Calculated properties

At the LDA level, HgZnO2 (R-3m) shows a mean atomic volume of 12.7 A^3/atom.

At the MACE-MPA-0 (machine-learned potential) level, In4Ni2Mg (R-3m, No. 166) shows a mean atomic volume of 21.4 A^3/atom.

At the vdW-DF3-opt2 level, AlCo4Si3Ge4 (I-42m, No. 121) shows a mean atomic volume of 14.0 A^3/atom.

At the PBEsol level, Ga4Pt2Pd2La3 (Immm, No. 71) shows a mean atomic volume of 20.7 A^3/atom.

At the PET-OMAD-S (machine-learned potential) level, Rh3RuZr4 (Amm2, No. 38) shows a mean atomic volume of 17.4 A^3/atom.

According to PBEsol, SnGa2ZnSr (Imm2, No. 44) has a mean atomic volume of 22.2 A^3/atom.

At the PBEsol level, TiZr7Si4 (Amm2, No. 38) shows a mean atomic volume of 18.4 A^3/atom.

According to r2SCAN, Hf6ZrTiN2 (Fm-3m) has a mean atomic volume of 17.9 A^3/atom.

At the SevenNet-l3i5 (machine-learned potential) level, Rb4IBr3F4 (Amm2, No. 38) shows a mean atomic volume of 29.1 A^3/atom.

At the r2SCAN level, MgAg2SiSSe3 (Cm) shows a mean atomic volume of 24.2 A^3/atom.

At the r2SCAN level, Nb4InTe4Se4 (F-43m) shows a mean atomic volume of 26.9 A^3/atom.

At the PET-MAD-S 1.6 (machine-learned potential) level, CsPo (P6_3/mmc, No. 194) shows a mean atomic volume of 56.0 A^3/atom.

At the PET-OMAD-S (machine-learned potential) level, BiCdCsBr6 (P312, No. 149) shows a mean atomic volume of 40.5 A^3/atom.

At the SevenNet-l3i5 (machine-learned potential) level, Ni2ZrCaSb2 (R3m, No. 160) shows a mean atomic volume of 20.7 A^3/atom.

At the r²SCAN+rVV10 level, TiHf3S4Se4 (Cm, No. 8) shows a mean atomic volume of 23.2 A^3/atom.

According to PET-OMat-S (machine-learned potential), B20 AlPt (P2_13, No. 198) has a mean atomic volume of 14.8 A^3/atom.